Simulation summary

WAlB (Cmcm), neutral Al vacancy / r²SCAN with the RPA's correction / Al vacancy formation energy with RPA correction: 0.66 eV